First-principles data

| Formula | Space group | Case | Theory | Remark | Result |
|---|---|---|---|---|---|
| ordered Sr0.5Ca0.5AlO3 | #123 | at p = 6 GPa | PET-OMat-S (machine-learned potential) | - | cell volume per atom 10.6 Å^3/atom |
| YAlN2 | #166 | - | PBEsol | doubtful | total (electronic + ionic) dielectric constant 53.5 |
| BaS | #194 | uniaxially strained by +2.4% along [1-100], zero transverse strain | PET-OMat-S (machine-learned potential) | - | E(ε) − E(0) 3.919 meV atom⁻¹; tension-positive uniaxial stress 1.518 GPa |
| GaAl2P3 | P3m1 | -1.5% biaxial strain in the (11-20) plane | PBEsol | - | cell volume per atom 19.9 Å^3/atom |